HSE06-D3(BJ)//r2SCAN+rVV10 predicts that the etch step (*N)SiF3 + HF(g) → *NH + SiF4(g) (HF breaking the last Si-N back bond, with a neighbouring group of the surface as the proton's relay; once the site has reacted with 2 HF) on β-Si₃N₄(0001) with 6.0 × 10¹⁴ OH/cm² and 6.0 × 10¹⁴ NH/cm² (1.50 nm² cell) (remark: not checked against measurements; the surface is metastable, as it has a lower form) has an adsorption energy E_ads before reaction (negative = exothermic) of -0.58 eV, an energy of reaction for infinitely separated reactants and products of -0.46 eV, a net energy change from separated reactants to separated products at the best site located of -0.64 eV and an energy change on forming the adsorbed products from the separated reactants of -0.86 eV.

HSE06 predicts that the (As_B + As_B) complex in cubic BAs (in its lowest form at each charge) (remark: not checked against measurements) has a formation energy change ΔE_form at the VBM for defect charge +1 and a -1.5% hydrostatic change in cell volume of 463 meV, a formation energy change ΔE_form at the VBM for defect charge +1 and a +1.5% hydrostatic change in cell volume of -451 meV, a formation energy relative to the unstrained crystal at -2% biaxial strain in the (001) plane, most stable orientation, defect charge +1, Fermi energy at the valence band edge of 795 meV, a formation energy relative to the unstrained crystal at +2% biaxial strain in the (001) plane, most stable orientation, defect charge +1, Fermi energy at the valence band edge of -875 meV, a formation enthalpy change of the defect in charge state +1 with uniaxial loading along [110] to -1% strain, preferred orientation, Fermi energy at the valence-band edge of 183 meV and a formation enthalpy change of the defect in charge state +1 with uniaxial loading along [110] to +1% strain, preferred orientation, Fermi energy at the valence-band edge of -233 meV.

HSE06 gives interstitial O near the SiO₂/4H-SiC interfaces on both polar faces (model 3) (0.3 Å into the 4H-SiC from interface 1, the Si face, (0001), of 4H-SiC against SiO2, bonded to 2 Si at charge 0, bonded to 2 Si at charge -2) (remark: one site in one model; shallow levels aren't counted; the defect moves or rebonds away from this site; its depth differs with its charge) an equilibrium charge state for E_F = E_VBM of 4H-SiC of 0.00 e and a stable defect charge in the n-type limit (E_F = E_CBM) of 4H-SiC of -2 e.

r2SCAN+rVV10 gives a freestanding rutile-type TiO₂ (P42/mnm) nanosheet with (001) faces and a thickness of 10 cation layers (2×2 cell, with 4 × (O replaced by 2 F) on each face per 84 Å² cell) (remark: not checked against measurements) a percent change in the distance between cation planes 1 and 2 with respect to the bulk (counting inward from each surface and averaging the two) of -13.2 %, a percent change in the distance between cation planes 2 and 3 with respect to the bulk (counting inward from each surface and averaging the two) of 12.1 %, a percent change in the distance between cation planes 3 and 4 with respect to the bulk (counting inward from each surface and averaging the two) of -9.8 %, a percent change in the distance between cation planes 4 and 5 with respect to the bulk (counting inward from each surface and averaging the two) of 9.6 % and a percent change in the distance between cation planes 5 and 6 with respect to the bulk (counting inward from each surface and averaging the two) of -9.1 %.

HSE06 predicts that N on O's site in amorphous Ga-Zn oxide (Ga:Zn = 2:1) (mean over 3 sites with 2 Ga + 2 Zn around the replaced O) (remark: a learned potential made the glass; not checked against measurements, and a related check on crystals missed) has a charge-state transition level (+1/-1) referenced to the VBM of 1.60 eV.

optB86b-vdW on r2SCAN geometries predicts that migration of the Al vacancy in PtAl₂ (Fm3̄m) (self-diffusion, rich limits set by the pure elements or spontaneous vacancies, ignoring other compounds) (remark: the same calculation in r2SCAN missed its lab check; diffusion in real samples may be far faster) has an E_a for diffusion, equilibrium c_v, Pt-rich of 1.94 eV and an E_a for diffusion, equilibrium c_v, Al-rich of 3.27 eV.

rev-vdW-DF2 gives an ordered monolayer of the thiol C10H5F17S (R-SH → RS* + ½ H2, R = 1H,1H,2H,2H-perfluorodecyl) on pristine (110) facet of Nb (3.26 molecules per nm², 1 per cell) (remark: not checked against measurements) a reaction energy per molecule relative to the uncoated surface and gas-phase molecules (negative = favorable) of -3.36 eV, a grafting energy per unit area from the vapour onto the ungrafted surface (negative = favourable) of -11.0 eV/nm² and a bare-substrate work function of 4.68 eV.

PBEsol on HSE06 geometries predicts that the (C_O + Be_Ga) complex in β-Ga₂O₃ (C2/m) (charge 0, spin 1/2, on the Ga site with 4 O at a mean 1.84 Å and the O site with 3 Ga at a mean 1.87 Å, about C1 symmetry, nucleus: O with 1 C at 1.47 Å and 3 Ga at 1.99 to 2.23 Å, 1.47 Å from the atom with the most spin) (remark: this charge is never the stable one) has an a_iso(¹⁷O) of -4.12 MHz, a ¹⁷O anisotropic hfi parameter (A∥ − a)/2 of -9.02 MHz, a ¹⁷O NQCC of -6.16 MHz and an integrated spin magnetization in the atom's Voronoi volume of 0.053 electrons.

HSE06-D3(BJ)//r2SCAN+rVV10 predicts that the reaction O-SiH3* + tBuOH → O-SiH2(OtBu)* + H2 (co-reactant's ligand exchange; following O-H* + SiH3(NiPr2) → O-SiH3* + HNiPr2; the grafted Si is bonded to one O of the surface) on α-cristobalite SiO₂(101) slab with 4.9 single Si–OH groups per square nanometer of surface (1.63 nm² cell) has an E_LUMO − E_vac of the slab after reaction, with any gaseous byproduct removed of -0.95 eV.

LAK with a full core hole on r2SCAN geometries predicts that an O atom (neighbours Ga at 1.84 Å (which has 5 O), Zn at 1.99 Å (5 O), Zn at 2.06 Å (5 O), In at 2.11 Å (5 O)) in amorphous indium gallium zinc oxide with an atomic ratio of In:Ga:Zn = 5:1:6 (defect-free, quenched sample 5, 1 eV broadening, energy scale calibrated to ZnO's measured peak) (remark: such values missed their lab check; a learned potential made the glass) has an oxygen K-edge XAS onset (0.25 Mb cross-section threshold) of 532.30 eV, an O K-edge XAS centroid (528–548 eV) of 538.96 eV, a photon energy of the 1st of 3 absorption maxima at the oxygen K edge of 535.7 eV, a position of the 2nd of 3 oxygen K-edge absorption peaks of 540.5 eV and an oxygen K-edge NEXAFS peak position (3rd peak out of 3) of 542.6 eV.

r2SCAN predicts that migration of the Pt interstitial in HfB₂ (P6/mmm) has a magnetic moment of the platinum atom in the minimum-energy configuration of 0 μB, a ground-state relaxation volume of 30.5 Å^3, a shortest Pt-B distance in the lowest-energy state of 2.05 Å and a shortest Pt-Hf distance in the lowest-energy state of 2.64 Å.

HISS predicts that interstitial O near the interface of SiO2 on the polar faces of Al0.25Ga0.75N (0.3 Å into the amorphous SiO2 from interface 2, the N face, (000-1), of Al0.25Ga0.75N against SiO2, bonded to 1 Ga + 1 O + 1 Si at charge +2, bonded to 1 Ga + 1 Si at charge -2) (remark: one site in one model; the defect moves or rebonds away from this site; not converged with the cell's size; an unsure charge correction; its depth differs with its charge; the same calculation in HSE06 missed its lab check) has an effective U for charge state -1 of -1.97 eV.

r2SCAN+rVV10 predicts that an orthorhombic (Pca2_1) ZrO₂(001) ferroelectric capacitor with Ti-terminated TiN(111) electrodes at zero bias (8 cation planes thick, rock-salt TiN strained to fit the film, abrupt single-domain model, polarization counted from cubic fluorite, with 1/2 O added for each outermost cation at its top interface, polarized toward the top interface) (remark: not checked against measurements) has an out-of-plane electric field E_film (negative if opposed to the polarization P) of -3.0 MV/cm.

LAK on r2SCAN geometries predicts that an O atom (bonded to 2 Ga and 2 Zn; to 1 Ga and 2 Zn without the defect; 3.10 Å from the defect) at interstitial H (charge -1; as H on metal; nearest metals Zn at 1.7 Å, Zn at 1.7 Å, Ga at 3.1 Å, Ga at 3.2 Å and Ga at 3.4 Å) in a-Ga-Zn-O (cation ratio Ga:Zn = 1:1) (remark: such values missed their lab check; a learned potential made the glass; usually not the lowest form at this charge) has a ¹⁷O quadrupole coupling constant (C_Q) of -2.70 MHz.

PBE0-D3(BJ)//ωB97X-D3(BJ) gives the gas-phase dissociative electron attachment e⁻ + NiMe2(cod) → NiMe(cod)⁻ (rearranged) + CH3 (cod: 1,5-cyclooctadiene) (remark: not checked against measurements) a thermodynamic threshold energy at 0 K of 1.48 eV.

optB86b-vdW on r2SCAN geometries gives vacancy-mediated migration of In in TiN (Fm3̄m) (on N's site, paired with a vacancy of N) (remark: the same calculation in r2SCAN missed its lab check; an upper bound) a Q at fixed vacancy concentration of 3.04 eV.

PBEsol on HSE06 geometries predicts that the (v_O + Zn_Al) complex in α-Al₂O₃ (charge 0, spin 1/2, about C1 symmetry, nucleus: Al with 5 O at 1.79 to 1.98 Å, 2.79 Å from the atom with the most spin) has a quadrupole coupling constant C_Q(²⁷Al) of 5.74 MHz and an integrated spin magnetization in the atom's Voronoi volume of 0.079 electrons.

r2SCAN with half a core hole gives an O atom (of a hydroxyl; neighbours Ga at 1.89 Å (which has 4 O), Ga at 1.94 Å (4 O); H at 0.968 Å; 0.97 Å from the defect) at interstitial H (charge +1; as a hydroxyl; nearest metals Ga at 2.5 Å, Ga at 2.6 Å, Ga at 3.1 Å, Ga at 3.4 Å and Ga at 3.5 Å) in a-Ga-Zn-O (cation ratio Ga:Zn = 5:1) (remark: such values missed their lab check; a learned potential made the glass) a ΔE_onset (O K-edge XAS, relative to the same atom without the defect) of 3.08 eV and an O K-edge absorption centroid shift relative to the same atom without the defect of 1.67 eV.

HSE06+rVV10 on r2SCAN+rVV10 geometries gives single Sr atom on freestanding 1T-TiS₂ monolayer with two S vacancies at nearest sites on opposite faces (remark: the same calculation in r2SCAN+rVV10 missed its lab check; includes a lasting relaxation of the sheet; the empty opening is metastable) an adsorption energy at the most stable site, relative to the isolated atom (positive = bound) of 4.71 eV, a transition-state energy relative to the isolated atom, for passage through the sheet of -2.93 eV, an energy of the lowest-energy site referenced to the adatom on the pristine sheet of -0.29 eV and an energy of the penetration transition state referenced to the adatom on the pristine sheet of 1.49 eV.

r2SCAN predicts that Si-doped layered hexagonal ZnO with charge-compensating cation vacancies (Si on 4.17%, vacancies on 4.17% of cation sites), layers held flat (stress-free, one quasi-random Zn44Si2O48 cell) (remark: not checked against measurements) has an energy relative to the wurtzite-type (B4) structure of 108.3 meV per formula unit.

PBEsol on HSE06 geometries gives the (Ge_Al + C_N) complex in 2H-AlN (charge -1, spin 1/2, about Cs symmetry, nucleus: C with 1 Ge at 1.91 Å and 3 Al at 1.93 to 1.95 Å, part of the defect, 1.91 Å from the atom with the most spin) (remark: this charge is never the stable one; rough, as it's sensitive to the k-mesh) an A_iso(¹³C) of 10.3 MHz and a b(¹³C) (where A∥ = a + 2b) of 0.88 MHz.

r2SCAN+rVV10//rev-vdW-DF2 gives the decomposition of SiHCl₃* to SiCl₃* + H* over silicon-terminated TaSi₂(101̄2) with preadsorbed chlorine (7.9 atoms/nm²) (1.53 nm² cell) (remark: the same calculation in rev-vdW-DF2 missed its lab check on clean surfaces' barriers; the surface itself rearranges; counts from the reactant's rearranged layer; the top may be too high, as its layer is in a higher form than the reactant's; may include a further rebuilding of the surface) an E_a,app (from the gas-phase reactant) of 1.49 eV.

HSE06 gives Pᵢ in normal spinel MgAl₂O₄ (remark: this charge state isn't settled) a d_min(P–O), q = +3 of 1.59 Å, a d_min(P–O), q = 0 of 1.62 Å and a d_min(P–O), q = -1 of 1.68 Å.

r2SCAN-D4/SMD//B3LYP-D4 predicts that the aqueous cleavage of the Si-O bond of Si(NH2)3-OSiH3 (a cluster model of silicon oxynitride) by H3PO4 with H3O⁺ (3 further explicit waters, etchant at 1 mol/L, its parts already together, associative path) (remark: this method missed its lab check; probably overstates the barrier, as another protonated group would leave first) has a Gibbs energy of activation at 25 °C taken as the largest increase from the reactants or any preceding minimum of 71.6 kJ mol⁻¹ and a log10 of the reaction rate per bond in 1/s from the Eyring equation at 25 °C with the preassociated etchant complex at 1 M of 0.2.